We ran r2SCAN meta-GGA on YbBeSn (space group No. 186) and found that its ρ is 8.09 g/cm3, its cohesive energy is 3.43 eV atom⁻¹ and its DOS at EF is 0.30 per eV per atom. When BaNi(CO3)2 (space group R-3c) is calculated with r2SCAN meta-GGA, the ρ is 4.30 g/cm3, the formation energy ΔEcp relative to the most competing phases is 33 meV atom⁻¹ and the cohesive energy is 5.79 eV atom⁻¹. When AuAsTe (space group No. 19) (compare: mixture) is calculated with DFT-LDA, the LDA equilibrium volume is 23.27 Å³ per atom and the LDA formation energy is -0.011 eV atom⁻¹. When Li₃V₂Mo₄O₁₁ (space group No. 12) is calculated with r2SCAN+U+rVV10, the total magnetic moment per atom is 0.00 μB/atom. When Rb₂NaAgTe₂ (space group No. 49) is calculated with DFT (PBE), the total magnetic moment per atom is 0.00 μB/atom. When Rb₂ScGaF₆ (space group No. 225) is calculated with r2SCAN meta-GGA, the ρ is 3.69 g/cm3 and the cohesive energy is 4.60 eV atom⁻¹. We ran r2SCAN meta-GGA on NaClF2 (space group R-3m) and found that its formation enthalpy is -1.74 eV atom⁻¹. We ran r2SCAN meta-GGA on MnFeSc₂O₆ (space group No. 7) and found that its cell volume per atom is 10.8 Å³ per atom. We ran r2SCAN meta-GGA on KNbF₆ (space group No. 225) and found that its ρ is 2.17 g/cm3, its formation energy ΔEcp relative to the most competing phases is 14 meV atom⁻¹ and its cohesive energy is 4.96 eV atom⁻¹. We ran r2SCAN meta-GGA on MnFeO3 (space group Cc) and found that its ρ is 5.27 g/cm3, its formation energy ΔEcp relative to the most competing phases is 21 meV atom⁻¹ and its cohesive energy is 5.14 eV atom⁻¹. In the lab, MnFeO3 (bixbyite, Ia-3) shows a density of 5.032 g/cm³ (X-ray). When FeTe (space group Amm2) is calculated with r2SCAN+rVV10, the ρ is 7.38 g/cm3, the formation energy ΔEcp relative to the most competing phases is 154 meV atom⁻¹ and the cohesive energy is 3.66 eV atom⁻¹. In experiments on FeTe (P4/nmm), the density is 6.8 g/cm³ and the cohesive energy is 650 kJ/mol (heats of formation). We ran phonons alone in r2SCAN, at 300 K on Zr₂Si (space group No. 140) and found that its electron λ_mfp (300 K, r2SCAN) is 9.9 nm.